Computed values

GGA-PBE predicts that the (11-20) surface of Ni3Cu3Al2 (space group R-3m) (8.1 Å film) has a density of states within about 0.2 eV of the Fermi level of 0.596 states/eV per atom. SevenNet-0 (machine-learned potential) gives a (001) slab of stolzite (PbWO4) (slab thickness = 6.0 Å) a surface energy of 0.20 J/m2. GGA-PBE predicts that the Cu_i (q = 0) defect in Hf2ZrTiO8 (space group Pmm2) (calculated in a cell of 24 atoms) has a calculated widest gap near the Fermi level of 2.190 eV and a calculated gap between filled and empty levels of 0.000 eV. GGA-PBEsol gives W substituting for Ti in Ti2AlN (space group P63/mmc) (1 in 16) a density of states within about 0.4 eV of the Fermi level of 0.428 states/eV per atom. GGA-PBEsol gives YScAl2N4 (space group C2) a lattice constant a of 6.268 Å, a lattice constant b of 12.61 Å and a lattice constant c of 5.350 Å. r²SCAN gives Zn6MoWN8 (space group Pm) a mean electron effective mass of 1.49 m_e. GGA-PBE predicts that a (110) slab of Ba2PtH6 (space group Cmce) (slab thickness = 10.9 Å) has a calculated smallest direct gap of 2.061 eV. SevenNet-l3i5 (machine-learned potential) gives the Mo_Ti (q = 0) defect in TiMoNi4 (space group F-43m) (relative to the pure elements, supercell of 24 atoms) a formation energy of 0.92 eV.